{"formula": "ThPtAl", "sg": "P31m", "case": "neutral thorium vacancy, cell size N_atoms = 54", "xc": "r2SCAN+SOC", "density of electronic states g(E) within roughly 0.4 eV on either side of the Fermi level [states/eV per atom]": 0.481}
{"formula": "Ni6AgIn4Bi", "sg": "Imm2", "case": "cobalt atom occupying a nickel lattice site (site 1 of 2), 1 of 18 replaced", "xc": "hybrid DFT (HSE06)", "density of electronic states g(E) within roughly 0.4 eV on either side of the Fermi level [states/eV per atom]": 0.341}
{"formula": "Y2SiS", "sg": "I41/amd", "xc": "SOGGA11", "density of electronic states g(E) within roughly 0.4 eV on either side of the Fermi level [states/eV per atom]": 0.264}
{"formula": "BaZnGa2Al", "sg": "I-4m2", "case": "neutral interstitial argon, cell size N_atoms = 25", "xc": "DFT (PBEsol)", "density of electronic states g(E) within roughly 0.4 eV on either side of the Fermi level [states/eV per atom]": 0.278}
{"formula": "Bi2O2Te", "sg": "I4/mmm", "case": "tin atom occupying a bismuth lattice site, 1 of 10 replaced", "xc": "DFT (PBEsol)", "density of electronic states g(E) within roughly 0.4 eV on either side of the Fermi level [states/eV per atom]": 0.202}
{"formula": "Pt4S2Se3Te3", "sg": "Pm", "xc": "HSE06+D3(BJ)", "density of electronic states g(E) within roughly 0.4 eV on either side of the Fermi level [states/eV per atom]": 0.203}
{"formula": "Fe2IrRh3Pt3", "sg": "Cm", "xc": "DFT (LDA)", "remark": "not the ground state", "density of electronic states g(E) within roughly 0.4 eV on either side of the Fermi level [states/eV per atom]": 1.276, "spin polarization around the Fermi energy [%]": 3.72, "max. atomic spin moment ms [μB]": 2.615}
{"formula": "A15 V3Au", "sg": "Pm-3n", "case": "bismuth atom occupying a vanadium lattice site, 1 of 24 replaced", "xc": "hybrid DFT (HSE06)", "density of electronic states g(E) within roughly 0.4 eV on either side of the Fermi level [states/eV per atom]": 0.764}